crystal  space group  system  method  result
GeBi$_{2}$Te$_{4}$  -  freestanding sheet, +3% equibiaxial in-plane strain  DFT-PBEsol  total energy per atom referenced to zero strain 12.61 meV atom⁻¹; mean normal membrane stress (tension positive) 2.772 N/m
O'3-NaNiO$_{2}$  C2/m, #12  -3.6% (001) biaxial strain, out-of-plane dimension fixed  SevenNet-l3i5 (machine-learned potential)  total energy per atom referenced to zero strain 20.06 meV atom⁻¹; ⟨σ$_{∥}$⟩ (tension positive) -9.366 GPa
rhombohedral Fe$_{4}$GeSi$_{3}$  R3, #146  -1% isotropic strain within the (0001) plane  MACE-MPA-0 (machine-learned potential)  total energy per atom referenced to zero strain 2.767 meV atom⁻¹; ⟨σ$_{∥}$⟩ (tension positive) -4.038 GPa
tetragonal NaLaTa$_{2}$O$_{6}$  P4/mmm, #123  -2% isotropic strain within the (110) plane  PET-OMAD-S (machine-learned potential)  total energy per atom referenced to zero strain 9.696 meV atom⁻¹; ⟨σ$_{∥}$⟩ (tension positive) -6.355 GPa